DFT results

rhombohedral CsLaIn$_2$I$_6$ (#146), +1.6% isotropic strain within the (0001) plane | HSE06 | calculated VBM–CBM gap 3.1 eV
CdI2-type HfSe$_2$, at p = 6 GPa | PBE0 | calculated VBM–CBM gap 1.3 eV; vs measured: HfSe2 (P-3m1) at ambient pressure: band gap 1.13 eV
tetragonal MgPt$_2$In (#139) | HISS+SOC | calculated VBM–CBM gap 0.0 eV
tetragonal Fr$_2$MnI$_2$Cl$_4$ (#139), -0.5% isotropic strain within the (001) plane | TASK | calculated VBM–CBM gap 0.0 eV
orthorhombic InGaPBi (#17) | PBEsol | calculated VBM–CBM gap 0.0 eV
rhombohedral Ca$_3$Al$_2$Te$_6$ (#146), -3% (0001) biaxial strain, out-of-plane dimension fixed | DD-RSH-CAM | calculated VBM–CBM gap 2.1 eV
Ca2AuO2Br (R-3m) | LDA | calculated VBM–CBM gap 2.8 eV
Ag2Te (P63/mmc) | SG4 | calculated VBM–CBM gap 0.0 eV; vs measured: Ag2Te (P21/c): band gap 0.03 eV (p-type sample, from transport analysis assuming acoustic phonon scattering (r = 0))